First-principles data

Q: What does GGA-PBE give for tetragonal Ca2ZrHfO6 (P4/mmm)?
A: The bulk modulus B_0 is 162 GPa.